First-principles data

Formula, Space group, Case, Theory, Mean isomer shift δ with respect to InSb [mm/s]
Co3Cr3Sb2O16, P1, 121Sb Mössbauer spectrum, r²SCAN, 7.01
Mg2CuAuSb2, Pm, Mössbauer signal from 121Sb nuclei, r²SCAN, 0.94
BaSrSb3, Pnna, Mössbauer signal from 121Sb nuclei, r2SCAN+rVV10, -0.99
Ti2CuSb3, P-4m2, Mössbauer signal from 121Sb nuclei, r²SCAN, 0.39
Ga2AlSb3, I-4m2, Mössbauer signal from 121Sb nuclei, r2SCAN+rVV10, 1.00
ZrSb, Cmcm, 121Sb Mössbauer spectrum, r²SCAN, 1.04
CaSb3, C2/m, 121Sb Mössbauer spectrum, r2SCAN+rVV10, -1.40
Sr5Sb3O, I4/mcm, Mössbauer signal from 121Sb nuclei, r2SCAN+rVV10, 1.03